DFT results

| crystal | space group | theory | volume [Å³ per atom] |
|---|---|---|---|
| SnAg$_{2}$Te$_{2}$Se | Cmc2$_{1}$ | r2SCAN+rVV10 | 31 |